Q: What does r2SCAN on HSE06 geometries give for the Zn_Al-H_i complex in AlN (charge state -1, total spin 1/2, point group approx. Cs) (remark: this charge is never the stable one)?
A: The combined contribution of all aluminum atoms to the net spin magnetisation is 0.08 electrons, the combined contribution of all hydrogen atoms to the net spin magnetisation is 0.52 electrons, the combined contribution of all nitrogen atoms to the net spin magnetisation is 0.40 electrons and the combined contribution of all zinc atoms to the net spin magnetisation is 0.00 electrons.

Task: estimate the DFT-HSE06 result for the Mg_Al-Mg_Al complex in theta-Al2O3 (space group C2/m) (charge 0, spin 1, on the Al site with 6 O at a mean 1.93 Å and the Al site with 6 O at a mean 1.93 Å, about Ci symmetry).
Answer: combined contribution of all aluminum atoms to the net spin magnetisation -0.03 electrons, combined contribution of all magnesium atoms to the net spin magnetisation -0.01 electrons and combined contribution of all oxygen atoms to the net spin magnetisation 2.04 electrons